DFT results

| Crystal | Symmetry | Case | Method | Remark | Result |
|---|---|---|---|---|---|
| SrHg2 | #74 | r2SCAN-relaxed structure, a < b < c | hybrid DFT (HSE06) | - | a-axis ρ₀λ figure of merit in the constant-mean-free-path approximation 18.5 ×10⁻¹⁶ Ω m²; (ρ₀λ)_b, constant mean free path 17.2 ×10⁻¹⁶ Ω m²; (ρ₀λ)_c, constant mean free path 19.1 ×10⁻¹⁶ Ω m²; ρ_0λ from the directionally averaged conductivity in the constant-mean-free-path approximation 18.2 ×10⁻¹⁶ Ω m² |
| ScRu2 | #194 | r2SCAN-relaxed structure | r2SCAN + SOC | - | a-axis ρ₀λ figure of merit in the constant-mean-free-path approximation 14.3 ×10⁻¹⁶ Ω m²; (ρ₀λ)_c, constant mean free path 6.85 ×10⁻¹⁶ Ω m²; ρ_0λ from the directionally averaged conductivity in the constant-mean-free-path approximation 10.5 ×10⁻¹⁶ Ω m² |
| Rb2Hg7 | #164 | r2SCAN-relaxed structure | DFT (r2SCAN) | - | a-axis ρ₀λ figure of merit in the constant-mean-free-path approximation 28.9 ×10⁻¹⁶ Ω m²; (ρ₀λ)_c, constant mean free path 27.5 ×10⁻¹⁶ Ω m²; ρ_0λ from the directionally averaged conductivity in the constant-mean-free-path approximation 28.4 ×10⁻¹⁶ Ω m² |
| Mg3Au | #185 | r2SCAN-relaxed structure | LAK | - | a-axis ρ₀λ figure of merit in the constant-mean-free-path approximation 15.1 ×10⁻¹⁶ Ω m²; (ρ₀λ)_c, constant mean free path 19.7 ×10⁻¹⁶ Ω m²; ρ_0λ from the directionally averaged conductivity in the constant-mean-free-path approximation 16.4 ×10⁻¹⁶ Ω m² |
| SrHg3 | #194 | r2SCAN-relaxed structure | DFT (r2SCAN) | - | a-axis ρ₀λ figure of merit in the constant-mean-free-path approximation 15.5 ×10⁻¹⁶ Ω m²; (ρ₀λ)_c, constant mean free path 11.7 ×10⁻¹⁶ Ω m²; ρ_0λ from the directionally averaged conductivity in the constant-mean-free-path approximation 14.0 ×10⁻¹⁶ Ω m² |
| SrNi12B6 | #166 | r2SCAN-relaxed structure | hybrid DFT (HSE06) | - | a-axis ρ₀λ figure of merit in the constant-mean-free-path approximation 15.2 ×10⁻¹⁶ Ω m²; (ρ₀λ)_c, constant mean free path 15.6 ×10⁻¹⁶ Ω m²; ρ_0λ from the directionally averaged conductivity in the constant-mean-free-path approximation 15.4 ×10⁻¹⁶ Ω m² |
| Sr10Al4Si6O | #71 | r2SCAN-relaxed structure, a < b < c | hybrid DFT (HSE06) | - | a-axis ρ₀λ figure of merit in the constant-mean-free-path approximation 40.1 ×10⁻¹⁶ Ω m²; (ρ₀λ)_b, constant mean free path 5820 ×10⁻¹⁶ Ω m²; (ρ₀λ)_c, constant mean free path 3220 ×10⁻¹⁶ Ω m²; ρ_0λ from the directionally averaged conductivity in the constant-mean-free-path approximation 118 ×10⁻¹⁶ Ω m² |
| ZrGa | #141 | r2SCAN-relaxed structure | r2SCAN + SOC | - | a-axis ρ₀λ figure of merit in the constant-mean-free-path approximation 15.5 ×10⁻¹⁶ Ω m²; (ρ₀λ)_c, constant mean free path 43.5 ×10⁻¹⁶ Ω m²; ρ_0λ from the directionally averaged conductivity in the constant-mean-free-path approximation 19.7 ×10⁻¹⁶ Ω m² |
| Nb | Im-3m | r2SCAN structure | DFT-PBEsol | - | resistivity–mean free path product, constant-λ approximation 3.93 ×10⁻¹⁶ Ω m² |
| CaZnPb | #194 | r2SCAN-relaxed structure | r2SCAN + SOC | - | a-axis ρ₀λ figure of merit in the constant-mean-free-path approximation 69.8 ×10⁻¹⁶ Ω m²; (ρ₀λ)_c, constant mean free path 206 ×10⁻¹⁶ Ω m²; ρ_0λ from the directionally averaged conductivity in the constant-mean-free-path approximation 89.5 ×10⁻¹⁶ Ω m² |
| LiIrIn2 | #225 | - | r2SCAN + SOC | not checked against measurements | resistivity–mean free path product, constant-λ approximation 10.2 ×10⁻¹⁶ Ω m² |
| osmium disilicide | #12 | structure optimized with r2SCAN, axes chosen so that a > c > b | DFT-PBEsol | it has a gap, or nearly one, in some functional, so may be no metal | ρ_0λ from the directionally averaged conductivity in the constant-mean-free-path approximation 68.1 ×10⁻¹⁶ Ω m² |
| B2 TiRh | Pm-3m | - | RPBE | not checked against measurements; the phonons aren't converged; the lattice has imaginary phonons at 295 K in one or more functionals | resistivity–mean free path product, constant-λ approximation 5.51 ×10⁻¹⁶ Ω m² |
| Cs2AgAuCl6 | #225 | r2SCAN-relaxed structure | LAK | without dispersion, so weakly bound layers or chains may lie too far apart | resistivity–mean free path product, constant-λ approximation 38.2 ×10⁻¹⁶ Ω m² |
| Hf2GaSb3 | #115 | r2SCAN-relaxed structure | DFT-PBEsol | - | a-axis ρ₀λ figure of merit in the constant-mean-free-path approximation 15.1 ×10⁻¹⁶ Ω m²; (ρ₀λ)_c, constant mean free path 67.1 ×10⁻¹⁶ Ω m²; ρ_0λ from the directionally averaged conductivity in the constant-mean-free-path approximation 20.4 ×10⁻¹⁶ Ω m² |
| ZrCu5 | #216 | r2SCAN-relaxed structure | r2SCAN + SOC | - | resistivity–mean free path product, constant-λ approximation 11.3 ×10⁻¹⁶ Ω m² |
| HfAu | #129 | r2SCAN-relaxed structure | DFT-PBEsol | - | a-axis ρ₀λ figure of merit in the constant-mean-free-path approximation 12.3 ×10⁻¹⁶ Ω m²; (ρ₀λ)_c, constant mean free path 20.5 ×10⁻¹⁶ Ω m²; ρ_0λ from the directionally averaged conductivity in the constant-mean-free-path approximation 14.2 ×10⁻¹⁶ Ω m² |
| lutetium tetraboride | #127 | r2SCAN-relaxed structure | hybrid DFT (HSE06) | - | a-axis ρ₀λ figure of merit in the constant-mean-free-path approximation 42.3 ×10⁻¹⁶ Ω m²; (ρ₀λ)_c, constant mean free path 18.8 ×10⁻¹⁶ Ω m²; ρ_0λ from the directionally averaged conductivity in the constant-mean-free-path approximation 29.8 ×10⁻¹⁶ Ω m² |
| Ti5Ge3 | #193 | r2SCAN-relaxed structure | DFT (r2SCAN) | - | a-axis ρ₀λ figure of merit in the constant-mean-free-path approximation 29.2 ×10⁻¹⁶ Ω m²; (ρ₀λ)_c, constant mean free path 16.9 ×10⁻¹⁶ Ω m²; ρ_0λ from the directionally averaged conductivity in the constant-mean-free-path approximation 23.5 ×10⁻¹⁶ Ω m² |
| LaZnSn | #194 | r2SCAN-relaxed structure | DFT-PBEsol | - | a-axis ρ₀λ figure of merit in the constant-mean-free-path approximation 56.6 ×10⁻¹⁶ Ω m²; (ρ₀λ)_c, constant mean free path 97.2 ×10⁻¹⁶ Ω m²; ρ_0λ from the directionally averaged conductivity in the constant-mean-free-path approximation 65.8 ×10⁻¹⁶ Ω m² |
| La3Pd4Zn4 | #71 | r2SCAN-relaxed structure, a < b < c | hybrid DFT (HSE06) | - | a-axis ρ₀λ figure of merit in the constant-mean-free-path approximation 13.3 ×10⁻¹⁶ Ω m²; (ρ₀λ)_b, constant mean free path 19.6 ×10⁻¹⁶ Ω m²; (ρ₀λ)_c, constant mean free path 24.7 ×10⁻¹⁶ Ω m²; ρ_0λ from the directionally averaged conductivity in the constant-mean-free-path approximation 18.0 ×10⁻¹⁶ Ω m² |
| iridium ditelluride | #12 | structure optimized with r2SCAN, axes chosen so that a > c > b | LAK | - | ρ_0λ from the directionally averaged conductivity in the constant-mean-free-path approximation 57.8 ×10⁻¹⁶ Ω m² |
| Y2Ni12As7 | #174 | r2SCAN-relaxed structure | hybrid DFT (HSE06) | - | a-axis ρ₀λ figure of merit in the constant-mean-free-path approximation 46.9 ×10⁻¹⁶ Ω m²; (ρ₀λ)_c, constant mean free path 14.0 ×10⁻¹⁶ Ω m²; ρ_0λ from the directionally averaged conductivity in the constant-mean-free-path approximation 26.3 ×10⁻¹⁶ Ω m² |
| La2Ru3Ge5 | #72 | structure optimized with r2SCAN, axes chosen so that b > a > c | hybrid DFT (HSE06) | - | a-axis ρ₀λ figure of merit in the constant-mean-free-path approximation 93.4 ×10⁻¹⁶ Ω m²; (ρ₀λ)_b, constant mean free path 224 ×10⁻¹⁶ Ω m²; (ρ₀λ)_c, constant mean free path 54.5 ×10⁻¹⁶ Ω m²; ρ_0λ from the directionally averaged conductivity in the constant-mean-free-path approximation 89.5 ×10⁻¹⁶ Ω m² |